a-SiO2, one NO molecule, diffusion bottleneck of a single cell, in an Si7O7 ring, centered 2.22 Å from the closest atom of the guest-free glass, closest contact d(N–O) = 2.51 Å by transition-state theory on r2SCAN+rVV10 (remark: not checked against measurements; a learned potential made the glass; the search can miss sites where the gas takes an electron or reacts; uncertain by an order of magnitude or more; a real film may be far more permeable) → log10 of the permeability in mol/(m s Pa) (that cell's, dilute gas, 25 °C) -24.0, log10 of the permeability in mol/(m s Pa) (that cell's, dilute gas, 200 °C) -20.8, log10 of the permeability in mol/(m s Pa) (that cell's, dilute gas, 400 °C) -19.1, log10 of the permeability in mol/(m s Pa) (that cell's, dilute gas, 900 °C) -17.3